First-principles data

1. Ir6O36SbSc17 [#1]: r²SCANh magnetic moment per atom 0.00 Bohr magnetons per atom
2. strontium nitride (Sr3N2) [#206]: r²SCANh calculated direct gap Eg^dir 1.25 eV, bandgap calculated with spin–orbit coupling (SOC) 1.22 eV, crystal density 4.21 g/cc, energy relative to competing phases 24 meV atom⁻¹
3. (001) SbSe15Zn16 surface [#8]: GGA-PBEsol E_surf 0.36 J m⁻²
4. CuO12V5 [#12]: r2SCAN meta-GGA crystal density 4.64 g/cc, energy relative to competing phases 41 meV atom⁻¹, atomization energy per atom 5.75 eV per atom
5. Hg3Mg8PbS12 [#1]: DD-RSH-CAM with spin-orbit coupling calculated energy band gap 2.71 eV
6. (101) Ba3GeO5 surface [#140]: r2SCAN meta-GGA (remark: may be polar) E_surf 1.01 J m⁻²
7. Tl3Mo15Se19 [P21/m]: r2SCAN meta-GGA compression modulus 41 GPa
8. Cd2MgTe4Zn [#82]: HSE06+D3 calculated direct gap Eg^dir 2.28 eV, bandgap calculated with spin–orbit coupling (SOC) 1.98 eV, crystal density 5.43 g/cc, energy relative to competing phases 22 meV atom⁻¹
9. (001) Cu2MnSnTe4 surface [#121]: r2SCAN meta-GGA (remark: on (001), C next to Cu, H to Cu and Mn) E_ads(dissociated CH4, adjacent fragments, r2SCAN) 2.16 eV
10. (102) In7Pt2Zr surface [#139]: r2SCAN meta-GGA E_surf 0.91 J m⁻²
11. Pd5Sn3 [#65]: r2SCAN meta-GGA crystal density 10.77 g/cc, energy relative to competing phases 65 meV atom⁻¹, atomization energy per atom 4.24 eV per atom, total density of states (TDOS) at EF 0.36 per eV per atom
12. Ca7MgO16 [#1]: r²SCAN0 calculated direct gap Eg^dir 6.65 eV, crystal density 3.25 g/cc, energy relative to competing phases 78 meV atom⁻¹
13. (332) PdSiZr4 surface [#124]: r2SCAN meta-GGA E_surf 1.90 J m⁻²
14. B15Ni8O32Tl [#1]: r²SCAN+U calculated energy band gap 3.34 eV
15. PbCu2O2 [C2/c]: r2SCAN meta-GGA crystal density 8.09 g/cc, energy relative to competing phases 15 meV atom⁻¹, atomization energy per atom 4.05 eV per atom
16. AuBa3F32La8 [#1]: PBE0 volume per atom 14.7 Å³/atom
17. (221) Ge2TaZr2 surface [#127]: r2SCAN meta-GGA E_surf 2.03 J m⁻²
18. nickel chromite (NiCr2O4) [#74]: r²SCAN+U (remark: the magnetic order is undecided) magnetic moment per atom 0.00 Bohr magnetons per atom [experiment: NiCr2O4 (spinel): saturation moment per atom 0.043 μB (4.2 K, at 7.4 kG)]
19. Co4Sc5Zr [#123]: r2SCAN meta-GGA E_f -0.27 eV per atom
20. (100) CuGeSc2 surface [#11]: r2SCAN meta-GGA E_surf 1.17 J m⁻²
21. (100) In5Si surface [#65]: r2SCAN meta-GGA E_surf 0.38 J m⁻²
22. Cd8GaGe2NbP16Sn4 [#82], spin polarization neglected: r²SCANh volume per atom 24.1 Å³/atom
23. (021) MgO6Pt3 surface [#65]: r2SCAN meta-GGA non-dissociative H2O adsorption energy E_ads with the chosen functional -1.15 eV
24. (01-15) Ba3O4Zn surface [#167]: r2SCAN meta-GGA (remark: perhaps lowered by a distortion) E_surf 0.70 J m⁻²
25. rubidium tetraperoxoniobate (Rb3Nb(O2)4) [#121]: DD-r²SCANH with spin-orbit coupling calculated energy band gap 7.02 eV
26. BCeIr2 [#180]: r2SCAN meta-GGA E_f -0.72 eV per atom
27. (-113) N4SnSr4 surface [#2]: r²SCAN+rVV10 E_surf 0.93 J m⁻²
28. FK2S2V [#164]: HSE06 hybrid DFT calculated energy band gap 1.66 eV
29. BiGeTb [#63]: r²SCAN+rVV10 volume per atom 25.2 Å³/atom
30. MgCd3Se4 [P-43m], (100) surface: r2SCAN meta-GGA E_surf 0.50 J m⁻²
31. aluminum nitride (AlN): HSE06+D3 calculated direct gap Eg^dir 5.83 eV, crystal density 3.36 g/cc [experiment: band gap 5.9 eV (wurtzite, 300 K), density 3.26 g/cm³ (hexagonal, theoretical)]
32. DySe2Tl [#166], point defect Va_Se^{0}, μ_Se at the Se-rich limit: r2SCAN meta-GGA formation energy E_f 4.23 eV